[mBEEF] Ba3CaSbTe2Cl [Immm]: E_form = -1.88 eV/atom
[DFT-PBEsol] ordered TiSnTe1.5S0.5Se2 [P1], +3.6% shear strain between [010] and [001] (remark: without LO-TO splitting): top zone-centre optical mode = 407 cm-1
[GFN1-xTB (tight binding)] B4N2PAs [R3m], -1.5% uniaxial strain along [0001]: volume per atom = 9.2 Å3/atom
[DFT-r2SCAN] ThTeF2 [Pmmn]: volume per atom = 19.5 Å3/atom